Calculated properties

Formula	Symmetry	Case	Method	Result
In2GaP3	Cm	-1% biaxial strain in the (001) plane	DFT-LDA	first-shell Ga bond distance (max.) 2.371 Å; strain component in the direction normal to (001) 0.578 %
InGaSe2	I222	+0.75% biaxial strain in the (001) plane	r2SCAN meta-GGA	first-shell Ga bond distance (max.) 3.473 Å; strain component in the direction normal to (001) -0.588 %
Cu2GaAlO4	C2/m	-0.5% biaxial strain in the (001) plane	DFT (PBE)	first-shell Ga bond distance (max.) 2.018 Å
InGaAlP3	Imm2	+2% biaxial strain in the (001) plane	DFT (PBEsol)	first-shell Ga bond distance (max.) 2.402 Å; strain component in the direction normal to (001) -2.088 %